DFT results

| compound | case | method | remark | result |
|---|---|---|---|---|
| O vacancy whose neighbors include 2 N in place of 2 O, near the interface of a-HfO2 on a-SiO2 | d_int = 1.2 Å (in a-HfO2, from interface #1) | hybrid DFT (HSE06) | one site in one model | net spin magnetic moment in charge state 0 0.00 Bohr magnetons |
| oxygen interstitial near the heterointerface of an amorphous HfO2 film on amorphous InGaZnO4 | distance 3.8 Å into a-HfO2 from interface 1, bonding: 3 Hf (q = +2), 1 Ga + 2 Hf + 1 In (q = -2) | hybrid DFT (HSE06) | one site in one model; the defect moves or rebonds away from this site | net spin magnetic moment in charge state +2 0.00 Bohr magnetons; shortest bond length of the O atom, to Hf, charge state +2 2.023 Å; IAO-based partial atomic charge on O at total charge +2 -0.79 e |
| C vacancy near the interface of SiO2 on the (11-20) face of 4H-SiC | 4-fold Si-coordinated site in 4H-SiC, 2.3 Å away from interface 1 | hybrid DFT (HSE06) | one site in one model; involves a charge that breaks a bond of the interface's own | net spin magnetic moment in charge state -1 1 Bohr magnetons; nearest Si–Si spacing across the vacancy for q = -1 2.69 Å; largest Hirshfeld atomic magnetic moment, on Si, in charge state -1 0.36 Bohr magnetons |
| one He atom on free-standing monolayer 1H-MoS2 with a vacancy of one Mo and all its six S neighbours | activated complex for permeation | RPBE-D3(0) on r2SCAN+rVV10 geometries | - | total magnetic moment μ_tot (spin contribution) 6 Bohr magnetons |
| oxygen vacancy with added fluorine near the interface between HfO2 and (001) silicon | depth 1.1 Å into a-HfO2 above interface 1, the upper Si(001) face | hybrid DFT (HSE06) | one site in one model | net spin magnetic moment in charge state +1 0.00 Bohr magnetons; shortest bond length of the F atom, to Si, charge state +1 1.719 Å; IAO-based partial atomic charge on F at total charge +1 -0.48 e |
| an Al vacancy near the interface of Si3N4 on the polar faces of Al0.25Ga0.75N | 5.8 Å into the Al0.25Ga0.75N from interface 1, the metal face, (0001), of Al0.25Ga0.75N against Si3N4, at a site bonded to 4 N | hybrid DFT (HSE06) | one site in one model | net spin magnetic moment in charge state 0 3 Bohr magnetons; nearest N–N spacing across the vacancy for q = 0 3.35 Å; largest Hirshfeld atomic magnetic moment, on N, in charge state 0 0.69 Bohr magnetons |
| O vacancy near the interface of amorphous Al2O3 on single-layer MoS2 | site in the amorphous Al2O3 film, 4.8 Å off interface 2, CN = 3 (Al) | HSE06+D3(BJ) | one site in one model | net spin magnetic moment in charge state +1 1 Bohr magnetons; nearest Al–Al spacing across the vacancy for q = +1 2.99 Å; largest Hirshfeld atomic magnetic moment, on Al, in charge state +1 0.28 Bohr magnetons |
| a Si vacancy near the interface of SiO2 on Si(111) | 0.7 Å into the Si from interface 2, at a site bonded to 1 O + 3 Si | hybrid DFT (HSE06) | one site in one model | net spin magnetic moment in charge state -1 1 Bohr magnetons; shortest O-Si internuclear distance across the vacancy with the defect in charge state -1 1.70 Å; largest Hirshfeld atomic magnetic moment, on Si, in charge state -1 0.30 Bohr magnetons |